First-principles data

When the [SbF3(OH)]⁻ anion in water (singlet, see-saw structure) is calculated with B3LYP-D4/C-PCM with 12 explicit outer waters, the mean length of the Sb–F bonds is 2.091 angstrom, the mean Sb–OH bond distance is 2.005 angstrom, the number of hydrogen bonds accepted from the solute by outer-shell water molecules is 1 and the number of hydrogen bonds accepted from outer-sphere water molecules is 5.